First-principles data

| crystal | space group | system | method | remark | result |
|---|---|---|---|---|---|
| CsCa4As3 | P4/mmm | - | r²SCAN | - | effective mass of electrons 0.46 m₀ |
| HfRu₂B₂ | I4/mmm | at 12 GPa | HISS+SOC | - | computed band gap 0.00 eV |
| Mg₆SnS₈ | Fm3̄m | - | LDA | - | effective mass of electrons 0.32 m₀ |
| SnTi₂Se₆ | C2/m | - | LDA | - | cell volume per atom 22.3 Å³ per atom |
| Co₇Al | Fm3̄m | - | PBEsol+SOC | - | net spin moment 1.26 μ_B/atom |
| Ti4TaAg3 | P4/mmm | - | BLYP | doubtful: it includes the strain energy of another functional's geometry | ΔHf 0.07 eV/atom |
| Mg₆CuZn | I4/mmm | - | PBEsol | - | room-temperature resistivity 6.3 μΩ-cm |
| BaAlGaO₄ | P1 | - | vdW-DF3-opt2 | doubtful | hole effective mass mh* harmonically averaged over directions 4.697 m₀ |